Computed values

(11-20) trigonal RbLiGeF6 surface [P312, No. 149], 10.4 Å thin film by OFR2 -> CBM depth below vacuum 3.16 eV
(10-10) trigonal AlGeO3 surface [P-31m, No. 162], 16.8 Å thin film by PBEsol -> CBM depth below vacuum 3.59 eV
(110) cubic Rb3RhH6 surface [Fm-3m, No. 225], 12.2 Å thin film by HISS -> CBM depth below vacuum 1.26 eV
monoclinic Sn2PtS6 [C2/m, No. 12], atomically thin sheet, 1 ML by rVV10 -> CBM depth below vacuum 5.08 eV
PbSn2Se2Te [P3m1], (11-20) surface, 6.5 Å film by r²SCAN -> CBM depth below vacuum 3.95 eV
K2CuO2, (110) film, about 11 Å thick (on the ordered crystal's own axes) by r²SCAN -> CBM depth below vacuum 3.52 eV
monoclinic Ge8S3Se3Te2 [Cm, No. 8], atomically thin sheet, 1 ML by MS1 (remark: doubtful) -> CBM depth below vacuum 3.51 eV
(11-20) rhombohedral HgZnS2 surface [R3m, No. 160], 4.0 Å thin film by mBEEF -> CBM depth below vacuum 4.05 eV
CsCuSe [Cmcm], (100) surface, 8.2 Å film by HISS+SOC -> CBM depth below vacuum 2.25 eV
HfPt3S8 [C2/m], sheet, 1 layer by r²SCAN -> CBM depth below vacuum 5.14 eV
(11-20) rhombohedral Ga4BP5 surface [R3m, No. 160], 3.7 Å thin film by r²SCAN -> CBM depth below vacuum 3.78 eV
(110) CaIrO3-type magnesium metagermanate surface, 10.8 Å thin film by r²SCAN -> CBM depth below vacuum 3.92 eV
(100) tetragonal RbLiCl2 surface [P4/nmm, No. 129], 9.4 Å thin film by WC -> CBM depth below vacuum 1.58 eV
Sr2CdO3 [Immm], (001) surface, 10.4 Å film by r²SCAN -> CBM depth below vacuum 1.23 eV
(100) triclinic PdSeI2 surface [P-1, No. 2], 12.3 Å thin film by PBEsol -> CBM depth below vacuum 5.20 eV
(100) tetragonal Cd5Se4Te surface [I-4, No. 82], 14.6 Å thin film by r2SCAN+D3(BJ) -> CBM depth below vacuum 4.66 eV
(010) orthorhombic RbBeCl3 surface [Cmc2_1, No. 36], 6.9 Å thin film by PBEsol -> CBM depth below vacuum 1.39 eV
(100) orthorhombic CaMgGe surface [Pnma, No. 62], 11.1 Å thin film by optB86b-vdW -> CBM depth below vacuum 2.37 eV
Si2Se, S substituting for Se in a sheet, 1 in 16 by r²SCAN -> CBM depth below vacuum 4.65 eV
(100) tetragonal AgIn2AsSe2 surface [I-4m2, No. 119], 4.3 Å thin film by WC -> CBM depth below vacuum 4.32 eV
germanium monosulfide, atomically thin sheet by PBEsol (remark: doubtful) -> CBM depth below vacuum 4.06 eV
SrNiF4, (010)-cut slab, ~7 Å thick, indexed on the ordered crystal's axes, outermost F replaced by Br by vdW-DF-cx -> CBM depth below vacuum 5.83 eV
monoclinic SnPt2O6 [C2/m, No. 12], atomically thin sheet, 1 ML by r2SCAN+D3(BJ) -> CBM depth below vacuum 5.17 eV
(100) tetragonal CsKPdH4 surface [I-4m2, No. 119], 6.1 Å thin film by r²SCAN -> CBM depth below vacuum 1.11 eV